Simulation summary

* low-cristobalite SiO2 (101) facet terminated by single silanols at 4.9/nm², adsorbed product of the step Hf-O-H* + SiH3(NiPr2) → Hf-O-SiH3* + HNiPr2 (earlier: HfCl4 binds at O-H and loses Cl as HCl, then H2O replaces the grafted group's Cl with OH, releasing HCl (three times)), surface concentration Γ = 0.61 nm⁻²: r²SCAN on r²SCAN+rVV10 geometries (remark: the product may have lower forms) shift of the vacuum level by the adsorbate (relative to the adsorbate-free surface) -0.28 eV